According to B2GP-PLYP-D3(BJ)//ωB97X-D3(BJ), the gas-phase ion-pair formation e⁻ + SnMe(NMe2)2 → Sn(NMe2)2⁺ + CH3⁻ + e⁻ (remark: not checked against measurements) has a 0 K thermochemical limit for the reaction of 7.94 eV.
According to ωB97M-V//ωB97X-D3(BJ), gaseous SbBr2 (name: antimony dibromide) has a change in cation energy upon geometry optimization from the neutral structure of -0.10 eV.
At the r²SCAN with spin–orbit coupling + Boltzmann transport with a constant mean free path level, AuTe2Cl (Cmcm) (r2SCAN-relaxed structure, a < c < b) (remark: the same calculation in r2SCAN missed its lab check; without dispersion, so weakly bound layers or chains may lie too far apart; its Fermi surface is small, so slight doping could change this greatly; a component's sign depends on the scattering that is assumed; so anisotropic that a polycrystal's value can lie far from the mean; numerically unsure, as it hardly conducts in one direction) shows a 295 K ordinary Hall coeff. (low field, B along a, − for electrons, + for holes) of -460 ×10⁻¹⁰ m³/C, an ordinary RH (B ∥ b, B → 0, 295 K) of 24.6 ×10⁻¹⁰ m³/C, a weak-field ordinary Hall constant at 295 K for a c-axis field (positive if hole-like) of -74.3 ×10⁻¹⁰ m³/C and an ordinary Hall coefficient R0 in the weak-field limit at 295 K, averaged over directions (negative for electron-like carriers) of -170 ×10⁻¹⁰ m³/C.
According to r²SCAN+rVV10//rev-vdW-DF2, the reaction Ti(N(CH3)2)Cl* → Ti(N(CH3)2)* + Cl* on Al-terminated Al3Ti(110) (remark: the same calculation in rev-vdW-DF2 missed its lab check; may include the slab's own magnetism; the program warned about an electronic state) has an Ea from the adsorbed reactant of 0.94 eV.
According to scalar-relativistic r²SCAN, the oxygen–lanthanum neutral-atom pair in isolation (lowest unrestricted SCF solution located) has a number of excess majority-spin electrons at a distance of 0.2 Å of 1, a number of excess majority-spin electrons at a distance of 0.25 Å of 1, a number of excess majority-spin electrons at a distance of 0.3 Å of 1, a number of excess majority-spin electrons at a distance of 0.4 Å of 3, a number of excess majority-spin electrons at a distance of 0.45 Å of 3 and a number of excess majority-spin electrons at a distance of 0.5 Å of 3.
According to harmonic transition-state theory on optB88-vdW//rev-vdW-DF2, dissociation of adsorbed AlClI3 into adsorbed AlClI2 and an adsorbed I atom on Al-terminated γ-TiAl(110) (remark: the same calculation in rev-vdW-DF2 missed its lab check on barriers; a bond is so stretched that an adsorbate may be little more than its pieces; only an estimate, as no saddle converged) has a log10 k_fwd (s⁻¹) at 200 °C of 12.1, a log10 k_fwd (s⁻¹) at 300 °C of 12.2 and a log10 k_fwd (s⁻¹) at 400 °C of 12.2.
According to harmonic transition-state theory on RPBE//rev-vdW-DF2, the reaction Ru(CH3C(CH2)CHC(CH2)CH2)(EtCp)* → Ru(EtCp)* + CH3C(CH2)CHC(CH2)CH2* on Ru(10-15) has a log10 k_fwd (s⁻¹) at 200 °C of 11.3, a log10 k_fwd (s⁻¹) at 300 °C of 11.6, a log10 k_fwd (s⁻¹) at 400 °C of 11.8 and a 300 °C reverse rate constant per site at unit coverages, log10(k/s⁻¹) of -0.1.
According to HSE, B(i) in monoclinic hafnium oxide (net magnetization 1 μB (q = -2), 0 μB (q = -3), metastable geometry for q = -2) (remark: one charge is never the lowest (negative U); such values missed their lab check) has a structural relaxation energy of the q = -2 state from the atomic positions of the q = -3 state of 0.91 eV, a Huang–Rhys factor in charge state -2, starting from the geometry of charge state -3 of 27, an energy of the effective phonon mode at charge -2, 1D configuration coordinate for the -2/-3 transition of 26 meV, a structural relaxation energy of the q = -3 state from the atomic positions of the q = -2 state of 0.91 eV, a Huang–Rhys factor in charge state -3, starting from the geometry of charge state -2 of 26 and an energy of the effective phonon mode at charge -3, 1D configuration coordinate for the -2/-3 transition of 28 meV.
According to rev-vdW-DF2//r²SCAN+rVV10, the removal of one surface atom as IrBr3(g) on Br/Ir(111) with 11.8 Br atoms nm⁻² adsorbed on the originally clean surface (cell area 0.76 nm²) (remark: not checked against measurements; a rebuilt layer, which a real surface needn't reach; an upper bound) has a lowest removal energy found among the sites, with any ligands supplied by the surface of 3.06 eV.
At the harmonic transition-state theory on rev-vdW-DF2 level, the reaction BN* → B* + N* on Si-terminated NiSi2(111) (remark: this method missed its lab check on barriers; the surface itself rearranges) shows a log10 k_fwd (s⁻¹) at 200 °C of -11.0, a log10 k_fwd (s⁻¹) at 300 °C of -6.9 and a log10 k_fwd (s⁻¹) at 400 °C of -4.0.
At the transition-state theory on CCSD(T)//PBE0-D3(BJ) level, the gas-phase reaction SiCl3(NEt2) → SiHCl3 + EtN=CHMe (remark: not checked against measurements) shows a log10 k∞ (s⁻¹) at 200 °C of -19.4, a log10 k∞ (s⁻¹) at 300 °C of -13.7 and a log10 k∞ (s⁻¹) at 400 °C of -9.7.
At the DD-RSH-CAM level, Fe on C's site in 3C-SiC (F-43m) (remark: a further charge may be stable; this method missed its lab check) shows a most positive stable charge state of 3 e and a lowest stable charge state q of 0.00 e.
At the HSE06 on r²SCAN geometries level, interstitial copper diffusion in molybdenum mononitride (Pnma) (a > c > b) (remark: not checked against measurements; the perfect host can distort, which makes this less sure; a hybrid on so coarse a k-mesh is unreliable in a metal) shows a migration energy along [010] of 2.11 eV.
According to r²SCAN ΔSCF, La(Sr) in antiferrodistortive strontium titanate (charge +1, atom: O with 2 Ti at 1.96 to 1.99 Å, 1 La at 2.58 Å and 3 Sr at 2.73 to 2.97 Å, 2.6 Å from the defect) (remark: such values missed their lab check) has a ΔEB(O 1s) relative to the same site in the perfect lattice of 0.04 eV, an O 1s XPS chemical shift vs. the mean of all oxygen sites in the defect-free crystal of 0.04 eV, an initial-state contribution to the O 1s core-level shift relative to the same site in the perfect crystal of 0.05 eV and a core-hole screening component of the oxygen 1s XPS chemical shift vs. the same crystallographic site in the defect-free crystal of -0.01 eV.
According to LC-ωPBE-D3(BJ)/SMD//B3LYP-D4, Ge–H bond cleavage in GeF3-H by HF in aqueous solution (associative attack at 1 molar etchant, with 3 more water molecules included explicitly) (remark: this method missed its lab check) has a reactant-complex free energy at 25 °C, referenced to the free reactants of 33.3 kJ/mol, a free energy of intermediate 1 (adduct) at 25 °C with respect to the separated reactants of 15.5 kJ/mol, a Gibbs energy change from the separated reactants to transition state 2 (formation of the Ge–F bond accompanied by hydrogen transfer) at 25 °C of 56.5 kJ/mol, a relative Gibbs energy of the adduct INT2 (25 °C, separated reactants as zero) of 16.7 kJ/mol, a Gibbs energy of the third transition state relative to the separated reactants (Ge-H breaks and H transfer, 25 °C) of 88.4 kJ/mol and a ΔG of the product complex vs. separated reactants (25 °C) of -20.4 kJ/mol.
According to PBE0-D3(BJ)//ωB97X-D3(BJ), the gas-phase silylation Ir(MeCp)(cod) + SiH4 → Ir(SiH3)(cod) + MeCpH (MeCpH: 1-methylcyclopentadiene, cod: 1,5-cyclooctadiene) (remark: not checked against measurements) has a relative enthalpy ΔH of the singlet TS in step 1 of 2 at 298 K (separated reactants as zero) of 92.6 kJ/mol.
According to transition-state theory on rev-vdW-DF2//r²SCAN+rVV10, the reaction O-H* + MoCl5 → O-MoCl4* + HCl at a full inhibitor layer of benzotriazole (bound by benzotriazole + OH* → C6H4N3* + H2O; 3.6 per nm²) on amorphous Al2O3 film surface with an areal OH density of 7.2/nm² (1.11 nm² surface unit cell, gas-phase pressure of 10 Pa) (remark: not checked against measurements; a structure isn't fully relaxed; from a constrained structure, not a true saddle; one patch of a glass that a learned potential made; the slab has a lower form; with estimated vibrations) has a lg(k/s⁻¹) for the reaction starting from the adsorbed state, 400 °C of -19.1.
According to LAK on r²SCAN geometries, an O atom (bonded to 2 In and 1 Ga at 1.86 to 2.08 Å) in amorphous In-Ga-Zn oxide (In:Ga:Zn = 2:1:1) (defect-free, quenched sample 1) (remark: such values missed their lab check; a learned potential made the glass) has a ¹⁷O quadrupolar coupling constant C_Q of 3.88 MHz.
According to GGA-PBEsol, interstitial C at the (211) twin boundary in C11b WSi2 (one solute atom per 0.85 nm²) (remark: not checked against measurements) has a Rice-Wang change in cleavage work per impurity atom (negative when embrittling), impurity at its minimum-energy site on either cleaved surface of -1.18 eV.
At the ωB97X-D3(BJ) level, gaseous YI2(OH)⁻ (doublet, anion of: hydroxodiiodoyttrium) shows a ZPVE of 0.349 eV, a lowest harmonic frequency of 31 cm-1 and a largest harmonic wavenumber of 4028 cm-1.
According to r²SCAN, Mg(Ti)-V(O) in anatase (titanium dioxide) (charge state 0) has an O Bader charge averaged over 2 atoms of the type with the lower signed value among 2 types 4.0 Å from the defect center of -1.18 e, a Bader charge of one O atom 4.0 Å from the defect center (higher value of the 2 types at that distance) of -1.12 e and a Bader effective charge of an individual O atom at a distance of 4.1 Å from the defect center of -1.13 e.
At the transition-state theory on optB88-vdW//r²SCAN+rVV10 level, MoOCl4 adsorbed on clean (0001) surface of cobalt (supercell area of 0.84 nm²) (remark: not checked against measurements; the adsorbed molecule has a nearly broken bond) shows an activation energy for molecular desorption from the Arrhenius equation at 250 °C of 3.35 eV, a log10 of the first-order rate constant for molecular desorption in s⁻¹ at 150 °C of -22.8, a log10 of the first-order rate constant for molecular desorption in s⁻¹ at 250 °C of -15.1, a log10 of the first-order rate constant for molecular desorption in s⁻¹ at 350 °C of -10.0 and a log10 of the first-order rate constant for molecular desorption in s⁻¹ at 450 °C of -6.3.
According to r²SCAN + T-matrix and Boltzmann transport, Sb on Ga's site in wurtzite GaN (P63mc) (charge +2, no free-carrier scattering, 1e20 defects/cm³, 300 K, relaxation-time approximation) (remark: this method missed its lab check on dopants that give free carriers; the defect's scattering is probably a little low) has a frequency at which the cumulative κL reaches 50% of its total of 2.3 THz and a phonon mean free path at 50% cumulative thermal conductivity of 690 nm.
According to r²SCAN+rVV10//rev-vdW-DF2, the (100) surface of intermetallic PdAl (P213) (outer planes as cut: AlPd/AlPd/Al/Pd at depths of 0.0/1.5/2.4/2.5 Å) (remark: not checked against measurements) has a surface energy of 2.35 J/m^2.
At the r²SCAN ΔSCF on r²SCAN+rVV10 geometries level, a surface Zr atom (bonded to 7 O, and to N of the adsorbate; 1.2 Å below the adsorbate-free surface's top heavy atom) beside the adsorbed product of the step O-H* + SiH2(NEt2)2 → O-SiH2(NEt2)* + HNEt2 on hydroxylated (-111) surface of monoclinic ZrO2 with 4.5 bridging OH groups per nm² (adsorbed at an areal density of 0.75/nm²) (remark: its lab check passed, but had no case like this; the product may have lower forms; less sure for a transition metal in a compound) shows a Zr 3d5/2 CLS relative to the substrate component of 0.39 eV, an initial-state Zr 3d5/2 chemical shift referenced to the substrate signal of 0.48 eV and a core-hole screening contribution to the Zr 3d5/2 BE shift relative to the substrate signal of -0.09 eV.
According to ωB97M-V//ωB97X-D3(BJ), the electron-induced loss of a singly charged hydrogen cation from gas-phase TaHCl3 leaving neutral TaCl3 and 2 free electrons (remark: not checked against measurements; a ground state's spin is unsure; spin-contaminated) has a 0 K thermochemical limit for the reaction of 16.24 eV.
According to ωB97M-V/SMD//B3LYP-D4, the aqueous cleavage of the Ge-Si bond of GeH2(SiH3)-SiH3 (a cluster model of SiGe) by water (helped by F⁻) (3 further explicit waters, etchant at 1 mol/L, direct path with no adduct) (remark: this method missed its lab check; the change with temperature is unreliable; rough, as its top isn't a saddle; ωB97M-V's barriers for Ge and SiGe are far above those from measured etch rates) has a Gibbs free energy barrier at 80 °C (largest rise from the reactants or any preceding minimum) of 183.8 kJ/mol and a lg(k/s⁻¹) per bond from Eyring theory at 80 °C and c(etchant) = 1 mol/L of -14.3.
According to ωB97X-D3(BJ), the transition state of the gas-phase addition VOCl3 + SiH4 → V(SiH3)(OH)Cl3 (singlet path) has a r(H–Si) for the bond being broken of 1.90 Å, a MBO of the breaking H–Si bond of 0.24, a d(V–Si) of the forming bond of 2.62 Å, a Mayer bond order (MBO) of the V–Si bond being formed of 0.66, a d(H–O) of the forming bond of 1.27 Å and a Mayer bond order (MBO) of the H–O bond being formed of 0.41.
According to HSE, w-AlN:Yb with Yb at 25% of cation sites (fully relaxed, single Al36Yb12N48 SQS, single domain) (remark: not checked against measurements) has an e33 piezoelectric coefficient of 2.02 C m⁻², an e31 piezoelectric coefficient of -0.74 C m⁻², an e15 piezoelectric coefficient of -0.33 C m⁻² and an effective e31 of a clamped film of -1.69 C m⁻².
At the r²SCAN + transition-state theory with r²SCAN vibrations level, intermetallic ZrAl (Cmcm) (no deviation from stoichiometry) (remark: this method missed its lab check on diffusion in compounds; a lower path may exist) shows an activation energy for net-transport (not tracer) diffusion of Al along the b axis at 300 °C of 4.37 eV, a log₁₀ of the b-axis Al diffusivity for net mass transport (not the tracer diffusivity) in cm²/s at 100 °C of -58.3, a log₁₀ of the b-axis Al diffusivity for net mass transport (not the tracer diffusivity) in cm²/s at 300 °C of -37.7, a log₁₀ of the b-axis Al diffusivity for net mass transport (not the tracer diffusivity) in cm²/s at 400 °C of -32.0, a pre-exponential factor of the net-transport (non-tracer) diffusion coefficient of Al along the b axis of 5 cm²/s and a ΔV* for Al diffusion ∥ b (net transport, not tracer) of 0.23 atomic volumes.
According to r²SCAN+rVV10, the reaction H* + H* → H2(g) (recombinative desorption) at two neighbouring top atoms (Ge-H and Ge-H) on H-terminated Si(111) (surface supercell of 1.15 nm²) has a change in activation barrier due to zero-point energy of -0.09 eV and a ZPE correction to the reaction energy, with separated products as the final state of -0.14 eV.
According to rev-vdW-DF2, the step in which adsorbed Ti(NH2)I4 and adsorbed H react to give adsorbed Ti(NH2)I3 and adsorbed HI on N/Ti-terminated TiN(100) (remark: this method puts whole depositions too far uphill) has a ΔE_rxn (species adsorbed separately) of 0.15 eV.